Computed values

TaTiO4 (space group P-4m2, no. 115); DFT-r2SCAN; density of states within about 0.2 eV of the Fermi level 0.379 states/eV per atom; spin polarisation near the Fermi level 79.48 %; largest spin moment on one atom 0.782 μB